gas-phase ion-pair formation e⁻ + Sn(iPr)(NMe2) → Sn(NMe2)⁺ + iPr⁻ + e⁻ by CCSD(T)//ωB97X-D3(BJ) (remark: not checked against measurements) => thermochemical threshold energy at 0 K 8.68 eV
gas-phase dissociative electron attachment e⁻ + MnCp(CO)(OH2) → MnCp(OH2)⁻ (as loosely held pieces) + CO by PBE0-D3(BJ)//ωB97X-D3(BJ) (remark: not checked against measurements; a ground state's spin is unsure) => thermochemical threshold energy at 0 K 0.13 eV
dissociative (e,2e) ionization of gas-phase Cr(C2H4)(CO)4 to CO⁺ and neutral Cr(C2H4)(CO)3 by PBE0-D3(BJ)//ωB97X-D3(BJ) (remark: not checked against measurements) => thermochemical threshold energy at 0 K 15.79 eV
gas-phase dissociative ionization e⁻ + Ni(OH)(hfac) → Ni(hfac)⁺ + OH + 2 e⁻, hfac: hexafluoroacetylacetonato by B2GP-PLYP-D3(BJ)//ωB97X-D3(BJ) (remark: not checked against measurements) => thermochemical threshold energy at 0 K 11.71 eV
gas-phase ion-pair formation e⁻ + Ta(CH2SiMe3)Cl4 → Ta(CH2SiMe3)Cl3⁺ + Cl⁻ + e⁻ by r²SCAN-D4//ωB97X-D3(BJ) (remark: not checked against measurements) => thermochemical threshold energy at 0 K 6.73 eV
gas-phase ion-pair formation e⁻ + P(SMe)3 → P(SMe)2⁺ + SMe⁻ + e⁻ by ωB97M-V//ωB97X-D3(BJ) (remark: not checked against measurements) => thermochemical threshold energy at 0 K 7.51 eV
the gas-phase dissociative electron attachment e⁻ + AlCl(NiPr2) → AlCl⁻ + NiPr2 by CCSD(T)//ωB97X-D3(BJ) (remark: not checked against measurements) => thermochemical threshold energy at 0 K 1.72 eV
gas-phase dissociative ionization e⁻ + GeH2(NMe2)2 → GeH(NMe2)2 + H⁺ + 2 e⁻ by CCSD(T)//ωB97X-D3(BJ) (remark: not checked against measurements) => thermochemical threshold energy at 0 K 17.07 eV
gas-phase electron-impact process Mo(CO)5·py + e⁻ → Mo(CO)5⁺ + py + 2 e⁻, py: pyridine by r²SCAN-D4//ωB97X-D3(BJ) (remark: not checked against measurements) => thermochemical threshold energy at 0 K 9.94 eV
the gas-phase dissociative electron attachment e⁻ + TaCl3Br2 → TaCl2Br2⁻ + Cl by CCSD(T)//ωB97X-D3(BJ) (remark: not checked against measurements) => thermochemical threshold energy at 0 K 1.58 eV
the gas-phase ion-pair formation e⁻ + Rh(CO)(PMe3) → Rh(PMe3)⁻ + CO⁺ + e⁻ by CCSD(T)//ωB97X-D3(BJ) (remark: not checked against measurements) => thermochemical threshold energy at 0 K 15.20 eV
EI channel yielding rearranged C5HF6O2⁺ and neutral PdH from gas-phase PdH(C5HF6O2), with 2 electrons outgoing, hfac: hexafluoroacetylacetonato by ωB97M-V//ωB97X-D3(BJ) (remark: not checked against measurements) => thermochemical threshold energy at 0 K 12.70 eV
the gas-phase dissociative ionization e⁻ + VCl3(NiPr2) → VCl3 + NiPr2⁺ (rearranged) + 2 e⁻ by ωB97M-V//ωB97X-D3(BJ) (remark: not checked against measurements) => thermochemical threshold energy at 0 K 7.23 eV
gas-phase dissociative ionization e⁻ + TaCl4(OMe) → TaCl3(OMe) + Cl⁺ + 2 e⁻ by CCSD(T)//ωB97X-D3(BJ) (remark: not checked against measurements) => thermochemical threshold energy at 0 K 16.82 eV
gas-phase dissociative electron attachment e⁻ + NbCl5(SMe2) → NbCl5⁻ + Me2S by PBE0-D3(BJ)//ωB97X-D3(BJ) (remark: not checked against measurements) => thermochemical threshold energy at 0 K -2.26 eV
electron-induced dipolar dissociation of gaseous La(OAc)3 into La(OAc)2⁺ and OAc⁻ by r²SCAN-D4//ωB97X-D3(BJ) (remark: not checked against measurements) => thermochemical threshold energy at 0 K 7.57 eV
gas-phase dissociative ionization e⁻ + Cr(CO)4(NCMe) → Cr(CO)4⁺ + MeCN + 2 e⁻, NCMe: acetonitrile by B2GP-PLYP-D3(BJ)//ωB97X-D3(BJ) (remark: not checked against measurements; a ground state's spin is unsure) => thermochemical threshold energy at 0 K 9.55 eV
dissociative attachment of a free electron to WOCl4(AsH3) (gas phase, products WCl4(AsH3)⁻ and O) by CCSD(T)//ωB97X-D3(BJ) (remark: not checked against measurements; a large triples correction) => thermochemical threshold energy at 0 K 3.67 eV
the gas-phase dissociative electron attachment e⁻ + Y(NMe2)2(OH) → Y(NMe2)2 + OH⁻ by CCSD(T)//ωB97X-D3(BJ) (remark: not checked against measurements) => thermochemical threshold energy at 0 K 3.63 eV
electron-impact fragmentation of WCl4(NH2) gas into the cation WCl3(NH2)⁺ and the atomic anion Cl⁻ by CCSD(T)//ωB97X-D3(BJ) (remark: not checked against measurements) => thermochemical threshold energy at 0 K 7.18 eV
the gas-phase dissociative ionization e⁻ + Pd(OH)(hfac) → Pd(hfac)⁺ + OH + 2 e⁻, hfac: hexafluoroacetylacetonato by PBE0-D3(BJ)//ωB97X-D3(BJ) (remark: not checked against measurements) => thermochemical threshold energy at 0 K 10.98 eV
gas-phase dissociative electron attachment e⁻ + Ru(NH2)(hfac)(CO)2 → Ru(NH2)(CO)2⁻ + hfac, hfac: hexafluoroacetylacetonato by B2GP-PLYP-D3(BJ)//ωB97X-D3(BJ) (remark: not checked against measurements) => thermochemical threshold energy at 0 K 1.39 eV
the gas-phase dissociative electron attachment e⁻ + Ti(OMe)4(NHMe2) → Ti(OMe)3(NHMe2)⁻ + OCH3 by B2GP-PLYP-D3(BJ)//ωB97X-D3(BJ) (remark: not checked against measurements; a ground state's spin is unsure; an electronic state is unsure) => thermochemical threshold energy at 0 K 4.65 eV
gas-phase dissociative electron attachment e⁻ + Si(GeH3)(NMe2)3 → Si(GeH3)(NMe2)2 + NMe2⁻ by ωB97M-V//ωB97X-D3(BJ) (remark: not checked against measurements) => thermochemical threshold energy at 0 K 3.58 eV